Calculations on ilmenite-type ZnTiO3 (+1% [0001] uniaxial strain) with DFT-LDA yield a hole effective mass (harmonic mean over directions) of 1.405 m_e.
With r2SCAN meta-GGA, we obtain for TlNO2 (P3121) (+2.4% biaxial strain in the (0001) plane) (remark: doubtful) a hole effective mass (harmonic mean over directions) of 1.820 m_e.
With r2SCAN meta-GGA, we obtain for α-Zn3P2 (-1.2% [001] uniaxial strain) a hole effective mass (harmonic mean over directions) of 0.249 m_e, an E(ε) − E(0) of 0.698 meV/atom and a tension-positive uniaxial stress of -0.936 GPa.
Calculations on CH3N3O2S (P-1) with HISS (remark: doubtful) yield a hole effective mass (harmonic mean over directions) of 4.019 m_e.
Calculations on Hf3TiO8 (P-4m2, #115) with DFT (PBEsol) (remark: doubtful) yield a hole effective mass (harmonic mean over directions) of 1.143 m_e.
With r2SCAN meta-GGA, we obtain for Pb6STe5 (C2/m, #12) ((010) plane strained biaxially by -1%) (remark: doubtful) a hole effective mass (harmonic mean over directions) of 0.132 m_e.
Calculations on YbIn2O4 (C2/m, #12) with r2SCAN meta-GGA yield a hole effective mass (harmonic mean over directions) of 1.675 m_e.
Calculations on SnHfBr6 (C2/m, #12) with rev-vdW-DF2 (remark: doubtful) yield a hole effective mass (harmonic mean over directions) of 0.465 m_e.